Computed values

[hybrid DFT (HSE06)] wurtzite gallium mononitride, nitrogen interstitial neighboring a nitrogen interstitial, charge +1, spin 1/2, about C1 symmetry, nucleus: Ga with 4 N at 1.91 to 1.96 Å, 2.45 Å from the atom with the most spin (remark: the isotropic part lacks core polarization): isotropic hf interaction constant a of ⁶⁹Ga = 34.6 MHz, axial hyperfine coupling constant b of ⁶⁹Ga (with A∥ = a + 2b) = 2.92 MHz
[hybrid DFT (HSE06)] monoclinic gallium sesquioxide, gallium vacancy, charge +1, spin 1, on the Ga site with 4 O at a mean 1.84 Å, about C1 symmetry, nucleus: Ga with 6 O at 1.90 to 2.12 Å, 1.97 Å from the atom with the most spin (remark: a lower, rearranged state exists; the state is in doubt; the isotropic part lacks core polarization): isotropic hf interaction constant a of ⁶⁹Ga = -41.6 MHz, axial hyperfine coupling constant b of ⁶⁹Ga (with A∥ = a + 2b) = -0.46 MHz
[DD-PBE0 on HSE06 geometries] indium gallium zinc oxide (InGaZnO₄) (P2/m, monoclinic), silver atom occupying a gallium lattice site, Ga and Zn ordered in rows, charge +1, spin 1/2, about Cs symmetry, nucleus: Ga with 5 O at 1.89 to 2.14 Å, 2.14 Å from the atom with the most spin (remark: the isotropic part lacks core polarization): isotropic hf interaction constant a of ⁶⁹Ga = -45.5 MHz, axial hyperfine coupling constant b of ⁶⁹Ga (with A∥ = a + 2b) = -0.38 MHz